Computed values

We ran transition-state theory on rev-vdW-DF2//r2SCAN+rVV10 on the reaction C-H* + RuO4 → C-(RuO4·H)* at a full inhibitor layer of pivalic acid (bound by tBuCOOH + OH* → C5H9O2* + H2O; 0.7 per nm²) on methylated a-SiO2 (SiOCH model) with 2.8 Si-CH3 and 1.4 OH per nm² (1.45 nm² supercell, gas pressure 10 Pa) (remark: not checked against measurements; one patch of a glass that a learned potential made; the slab may have a lower form; with estimated vibrations) and found that its log10 of the net rate per site in s⁻¹, ignoring competing reactions (150 °C) is -10.8, its log10 of the net rate per site in s⁻¹, ignoring competing reactions (250 °C) is -9.1 and its log10 of the net rate per site in s⁻¹, ignoring competing reactions (350 °C) is -9.6.